DFT results

ordered InGa0.5Al0.5Se3 (R3, no. 146), -1.5% uniaxial strain parallel to [11-20]; PET-MAD-S 1.6 (machine-learned potential); volume 23.2 Å³/atom
Cu-Co-Pt compound Cu2Co3Pt (Cmmm, no. 65); SevenNet-0 (machine-learned potential); lowest optical phonon at the zone centre (negative if imaginary) -95.11 cm⁻¹
W-Ta compound W3Ta (P2/m, no. 10); PET-OMAD-S (machine-learned potential); lowest optical phonon at the zone centre (negative if imaginary) 133.7 cm⁻¹
ReRu4Ir3 (P3m1), -3% biaxial strain in the (11-20) plane; GGA-PBEsol; lattice constant a 2.669 Å; lattice constant c 16.76 Å; density 18.27 g/cm³; mean distance to the nearest neighbour 2.580 Å; shortest distance from Ru to its first shell of neighbours 2.533 Å; longest distance from Ru to its first shell of neighbours 2.779 Å
Mg5Cu2O7 (magnesium copper oxide) (C2/m, no. 12); optB86b-vdW; magnetic moment 0.09 μB/atom
Al2TeSe, sheet; GGA-PBEsol (remark: doubtful); ionization potential 5.21 eV
TiVP (titanium vanadium phosphide) (Pnma, no. 62); GGA-PBE; formation energy -1.09 eV/atom
Mn-Zn compound MnZn3 (Pm-3m, no. 221); GGA-PBEsol (remark: not the ground state); elastic constant C12 77.58 GPa; elastic constant C44 80.84 GPa; largest spin moment on one atom 2.629 μB; Poisson's ratio (Hill average) 0.257; longitudinal speed of sound in a polycrystal 4.783 km/s; transverse speed of sound in a polycrystal 2.736 km/s [measured: MnZn3 (α): ordered moment 2.5 μB (for Mn, neutron diffraction)]